1. OH-terminated α-cristobalite SiO2(101) bearing 4.9 single Si–OH groups per square nanometer, C atom (in CH3F4W; bonded to 3 H and W) of the adsorbed product of the step O-WF5* + AlMe3 → O-WMeF4* + AlMe2F (earlier: WF6 binds at O-H and loses F as HF), coverage 0.61 × 10¹⁴ cm⁻²: r2SCAN ΔSCF on r2SCAN+rVV10 geometries (remark: not checked against measurements; the product may have lower forms) C 1s core-electron binding energy shift (ΔCEBE) relative to C attached to 3 H and Al in an isolated Al(CH3)3 molecule 0.41 eV, initial-state C 1s CLS (ref.: C bonded to 3 H and Al in gas-phase TMA, AlMe3) 1.34 eV, C 1s core-level shift, final-state (screening) term, referenced to C bound to 3 H and Al in gaseous Al(CH3)3 -0.93 eV
2. F-terminated monoclinic HfO2(001) (7.6 bridging F/nm²), C atom (bonded to 3 H and N; one of 2 alike) of intact adsorbed HNMe2, coverage 0.95 × 10¹⁴ cm⁻²: PBEsol ΔSCF on r2SCAN+rVV10 geometries (remark: not checked against measurements; one of several forms of this termination; the surface is metastable, as it has a lower form) ΔBE(C 1s) relative to C bonded to 3 H and N in HNMe2(g) -0.03 eV